Simulation summary

formula	space group	system	theory	remark	result
GaAl2BN4	I-4	-1% biaxial strain in the (001) plane	PET-MAD-S 1.6 (machine-learned potential)	-	strain-induced change in total energy 2.150 meV atom⁻¹; avg. in-plane stress (+ = tension) -3.746 GPa
CsCdTlF4	I4mm	-	vdW-DF-cx	-	mean atomic volume 20.1 Å^3/atom
In2Ga3As4Sb	I-4m2	-	LAK	doubtful: it includes the strain energy of another functional's geometry	formation energy per atom -0.37 eV per atom
hafnium scandium phosphide Hf3ScP4	P3m1	-	SevenNet-l3i5 (machine-learned potential)	-	B0 133 GPa
Mn-Ni-Al compound Mn2NiAl3	P4/mmm	-	LDA	-	density of states within about 0.2 eV of the Fermi energy 0.508 states/eV per atom; spin polarization near the Fermi level -35.16 %; highest spin moment of any atom 1.993 μB
NaSrSeCl	R3m	-	WC	-	theoretical minimum vertical band gap 2.598 eV
PtS2Cl2	C2/m	+1.6% uniaxial strain along [010]	vdW-DF-cx	without LO-TO splitting	highest-frequency Γ mode without LO–TO splitting 438 cm^-1
In4S2Te3Se	P1	+1% isotropic strain within the (010) plane	DD-RSH-CAM	-	theoretical band-gap energy 2.17 eV
ordered Ta2Mo0.5W2.5	P4/mmm	-	PBEsol	-	density of states within about 0.2 eV of the Fermi energy 0.512 states/eV per atom; Hill shear modulus 103.1 GPa; E_Hill 274.5 GPa; elastic tensor component C11 431.9 GPa; elastic tensor component C12 205.2 GPa; elastic tensor component C13 183.5 GPa
Cu-Ir-Pb compound Cu3Ir4Pb2	P-3m1	-	HSE06	-	theoretical band-gap energy 0.00 eV
silver tin antimonide AgSnSb	F-43m	+0.75% [001] uniaxial strain	LDA	-	mean atomic volume 25.1 Å^3/atom
NbPt3	Pm-3m	+0.5% biaxial strain in the (001) plane	PBEsol	without LO-TO splitting	highest-frequency Γ mode without LO–TO splitting 168 cm^-1
ordered Sc0.5Al0.5N	P4/mmm	P = 1.5 GPa	SCAN	-	mean atomic volume 10.0 Å^3/atom
lanthanum gold selenide LaAuSe2	C2/m	biaxially strained by -3% in the (001) plane, cell otherwise fixed	r²SCAN	-	mean distance to the closest neighbouring atom 2.534 Å; shortest Se–X distance (X in the first shell) 2.392 Å; largest Se–ligand distance in the first coordination shell 2.392 Å
K2AuCuTe2	C2/m	-	PBEsol	without LO-TO splitting	highest-frequency Γ mode without LO–TO splitting 273 cm^-1
hafnium zirconium selenide HfZr2Se6	P-31m	-	vdW-DF-C09	-	highest phonon frequency at q = 0 for the cell used in the calculation 241.6 cm^-1